Calculated properties

r2SCAN gives an In atom (with a share of the trapped electrons; neighbours O at 2.15, 2.18, 2.20, 2.27 and 2.31 Å; nearest metal Zn at 2.62 Å; 2.53 Å from the defect) at interstitial H (charge -1; as a hydroxyl; nearest metals Ga at 2.4 Å, In at 2.5 Å, Ga at 2.5 Å, Zn at 2.6 Å and Zn at 2.6 Å) in amorphous indium gallium zinc oxide with an atomic ratio of In:Ga:Zn = 5:1:6 (remark: a learned potential made the glass; it may ionize in a larger cell; metals trap two of the electrons, and in HSE06 such forms are almost never as stable as charge +1; includes a lasting rearrangement of the glass) a gain ΔN_s in sphere-integrated s-state occupation, referenced to the same atom in the defect-free system of 0.08.
PBE0-D3(BJ)//ωB97X-D3(BJ) gives the vapor-phase conversion of Al(CH3)3 and NH2 into Al(CH2)(CH3)2 and NH3 by an abstraction mechanism a molar reaction enthalpy Δ_rH at T = 298 K of -35.7 kJ/mol.
r2SCAN gives substitutional Mn on the Ga site in cubic gallium(III) phosphide (spin state with total moment 4 μB for defect charge 0 and 5 μB for defect charge -1) (remark: such values missed their lab check) an E_rel (q = 0, from the q = -1 geometry) of 0.08 eV, a Huang-Rhys parameter for charge state 0, from the relaxed geometry of charge state -1 of 3.8, a 1D effective phonon energy ħΩ, charge 0, 0/-1 CCD of 17 meV, an E_rel (q = -1, from the q = 0 geometry) of 0.10 eV, a Huang-Rhys parameter for charge state -1, from the relaxed geometry of charge state 0 of 4.2 and a 1D effective phonon energy ħΩ, charge -1, 0/-1 CCD of 19 meV.
RPBE predicts that diffusion of the interstitial H along the (211) twin boundary in C11b MoSi2 (remark: not checked against measurements) has a migration activation energy E_a,m parallel to [1-20] of 0.42 eV, a migration activation energy E_a,m parallel to [21-5] of 0.42 eV, a lowest-direction migration energy relative to bulk of 0.06 eV and a migration barrier in the easiest direction minus the bulk's, plus the segregation energy of -0.63 eV.